First-principles data

With r2SCAN+U, we obtain for MnO2 (Pbcn) an average Bader volume per Mn atom of 6.6 Å^3 and an average Bader volume per O atom of 10.4 Å^3. With r2SCAN+rVV10, we obtain for La4As3S (#65) an average Bader volume per La atom of 22.9 Å^3, an average Bader volume per As atom of 34.9 Å^3 and an average Bader volume per S atom of 30.7 Å^3. Calculations on YPdGa5 (#123) with r²SCAN yield an average Bader volume per Y atom of 15.0 Å^3, an average Bader volume per Pd atom of 19.6 Å^3 and an average Bader volume per Ga atom of 18.8 Å^3. With r²SCAN, we obtain for Co5Zn3 (#65) an average Bader volume per Co atom of 11.8 Å^3 and an average Bader volume per Zn atom of 11.7 Å^3. Calculations on La2RuIr3Sb4 (#115) with r²SCAN yield an average Bader volume per La atom of 21.9 Å^3, an average Bader volume per Ru atom of 20.5 Å^3, an average Bader volume per Ir atom of 23.9 Å^3 and an average Bader volume per Sb atom of 20.4 Å^3. Calculations on PdCu6Zn (#187) with r²SCAN yield an average Bader volume per Pd atom of 15.6 Å^3, an average Bader volume per Cu atom of 11.6 Å^3 and an average Bader volume per Zn atom of 11.9 Å^3. With r2SCAN+rVV10, we obtain for In4SnBi4 (#87) an average Bader volume per In atom of 25.3 Å^3, an average Bader volume per Sn atom of 28.0 Å^3 and an average Bader volume per Bi atom of 32.2 Å^3. Calculations on Y3Cu4Au2 (#12) with r²SCAN yield an average Bader volume per Y atom of 15.5 Å^3, an average Bader volume per Cu atom of 18.4 Å^3 and an average Bader volume per Au atom of 27.2 Å^3. Calculations on MnHfF6 (#12) with r2SCAN+U+rVV10 yield an average Bader volume per Mn atom of 10.4 Å^3, an average Bader volume per Hf atom of 9.8 Å^3 and an average Bader volume per F atom of 14.9 Å^3. With r²SCAN, we obtain for Sc3Mg2Pd3 (P63/mcm) an average Bader volume per Sc atom of 13.7 Å^3, an average Bader volume per Mg atom of 6.1 Å^3 and an average Bader volume per Pd atom of 32.3 Å^3. Calculations on BaIrZn2Sn (#123) with r²SCAN yield an average Bader volume per Ba atom of 28.6 Å^3, an average Bader volume per Ir atom of 25.7 Å^3, an average Bader volume per Zn atom of 20.2 Å^3 and an average Bader volume per Sn atom of 28.8 Å^3. With r2SCAN+rVV10, we obtain for Tl2Ba3I8 (#12) an average Bader volume per Tl atom of 34.6 Å^3, an average Bader volume per Ba atom of 29.6 Å^3 and an average Bader volume per I atom of 58.7 Å^3.